First-principles data

monoclinic hafnium(IV) oxide, substitutional S impurity at the O site paired with a substitutional Sc impurity at the Hf site (S_O–Sc_Hf), charge -1, on the O site with 3 Hf at 2.04 to 2.14 Å, atom: Hf with 6 O at 2.10 to 2.20 Å and 1 S at 2.37 Å, 2.4 Å from the defect
functional: PBEsol ΔSCF on r²SCAN geometries
remark: such values missed their lab check, which had only other elements; the frozen core may make Hf's shifts 10 to 20% too large
Hf 4f core-level binding energy shift from the defect-free crystal: -0.44 eV

zinc and germanium co-doped AlN, rocksalt phase, at 16.7% and 16.7% of the cation sites, respectively, stress-free, Al32Zn8Ge8N48 SQS supercell, one configuration
functional: r²SCAN+rVV10
remark: this method missed its lab check
energy referenced to the wurtzite polymorph: 490.0 meV per formula unit